Computed values

PBEsol predicts that Mg2ZrO4 [C2/m] has a compression modulus of 135 GPa. PBEsol predicts that SrAu2SiTe3Se [P1] has a compression modulus of 26 GPa. r2SCAN gives FePd3Pt [Cm] a compression modulus of 198 GPa. SevenNet-l3i5+D3(BJ) (machine-learned potential) predicts that Ca6SnSiO2 [Pmma] has a compression modulus of 72 GPa. MACE-MPA-0 (machine-learned potential) predicts that InAu2Sb [Pmmn] has a compression modulus of 75 GPa. SevenNet-l3i5 (machine-learned potential) gives SrCaS4 [P4/nbm] a compression modulus of 45 GPa. HSE06 gives Ca3Y3As2PS3 [Cm] a compression modulus of 67 GPa. HSE06 predicts that Ca2PtAl3 [R-3m] has a compression modulus of 79 GPa. PBEsol predicts that rhombohedral lead zirconium oxide [R3c] (remark: doubtful: two programs disagree under PBEsol) has a compression modulus of 113 GPa. Measurements on PbZrO3 (orthorhombic (I), Pbam) find a bulk modulus of 154 GPa (K0' fixed at 4, Birch-Murnaghan fit, X-ray diffraction). PBEsol predicts that MgZrZn2 [P4/mmm] has a compression modulus of 81 GPa. PBEsol predicts that Pt3Ni7 [Pmm2] has a compression modulus of 240 GPa. PET-MAD-S 1.6 (machine-learned potential) gives Na6AsPS8 [Pm] a compression modulus of 26 GPa. PET-OMat-S (machine-learned potential) gives Al2GeS [I-42d] a compression modulus of 61 GPa. MACE-MPA-0+D3(BJ) (machine-learned potential) gives MgCd4Te5 [R3m] a compression modulus of 38 GPa. PET-MAD-S 1.6 (machine-learned potential) predicts that TaNbWRu [F-43m] has a compression modulus of 192 GPa. PET-OMat-S+D3(BJ) (machine-learned potential) gives Zr2S3Se [C2/m] a compression modulus of 37 GPa. PBEsol gives MgZr3N4 [I4/mmm] a compression modulus of 243 GPa. PET-OMat-S (machine-learned potential) gives Li6S2Se [I4/mmm] a compression modulus of 38 GPa. HSE06 predicts that TiIr2In [I4/mmm] has a compression modulus of 237 GPa. PET-OMat-S (machine-learned potential) gives Fe5CoPd3Pt [Pmm2] a compression modulus of 118 GPa. PBEsol predicts that Fr3KCl4 [Cmmm] has a compression modulus of 15 GPa. PET-OMat-S (machine-learned potential) predicts that FeIr3Ga2 [P4/mmm] has a compression modulus of 225 GPa. rVV10 gives Ta4Se3S5 [Cm] a compression modulus of 44 GPa. PBEsol predicts that BaNi3Zn2 [P6/mmm] has a compression modulus of 100 GPa.